Simulation summary

Crystal	Space group	Case	Method	Result
CuBe6	No. 148	-	r²SCAN	density ρ 3.31 g/cc; cohesion energy 3.82 eV per atom; DOS at the Fermi level 0.147 per eV per atom
Cd2SbAs	No. 29	-	r2SCAN+rVV10	density ρ 6.70 g/cc; ΔE vs. competing phases 5 meV per atom; cohesion energy 2.24 eV per atom
Ir2Pt	No. 62	-	HSE	density ρ 22.34 g/cc; ΔE vs. competing phases 116 meV per atom
Hg2Ta3Se6	No. 164	-	r2SCAN+rVV10	density ρ 9.32 g/cc; ΔE vs. competing phases 12 meV per atom; cohesion energy 4.64 eV per atom; DOS at the Fermi level 0.33 per eV per atom
Na2Li2Ni2Si17	No. 141	non-spin-polarized	HSE	density ρ 2.73 g/cc
CaAl2Ge2	No. 164	-	r²SCAN	density ρ 3.69 g/cc; ΔE vs. competing phases -118 meV per atom; cohesion energy 3.89 eV per atom; DOS at the Fermi level 0.05 per eV per atom
WAl2C2	No. 194	-	HSE	density ρ 7.80 g/cc; ΔE vs. competing phases 195 meV per atom
AgAuAs2Te2	No. 5	-	r2SCAN+rVV10	density ρ 7.69 g/cc; ΔE vs. competing phases 44 meV per atom; cohesion energy 3.03 eV per atom
GaRhSe3	No. 160	-	r2SCAN+rVV10	density ρ 6.24 g/cc; ΔE vs. competing phases 24 meV per atom; cohesion energy 3.98 eV per atom
Mn2CuBi2	No. 187	-	r²SCAN	density ρ 9.20 g/cc; ΔE vs. competing phases 213 meV per atom; cohesion energy 2.84 eV per atom; DOS at the Fermi level 0.44 per eV per atom
In4Te2Se3	No. 164	-	rev-vdW-DF2	density ρ 6.38 g/cc; ΔE vs. competing phases 20 meV per atom; DOS at the Fermi level 0.22 per eV per atom
TaVP4	No. 8	-	r²SCAN	density ρ 6.64 g/cc; ΔE vs. competing phases 23 meV per atom; cohesion energy 5.03 eV per atom; DOS at the Fermi level 0.05 per eV per atom
HoNiZnSi2	No. 129	-	r²SCAN	density ρ 7.28 g/cc; DOS at the Fermi level 0.34 per eV per atom
Sr9Y2O12	No. 164	-	r2SCAN+rVV10	density ρ 5.16 g/cc; ΔE vs. competing phases 14 meV per atom; cohesion energy 5.85 eV per atom
Cs4Mg2CdZn3Te8	No. 5	-	r²SCAN	density ρ 4.79 g/cc; ΔE vs. competing phases 0 meV per atom; cohesion energy 2.65 eV per atom
Ba4CaSb3O12	No. 229	-	r²SCAN	density ρ 6.43 g/cc; ΔE vs. competing phases 45 meV per atom; cohesion energy 5.06 eV per atom; DOS at the Fermi level 0.10 per eV per atom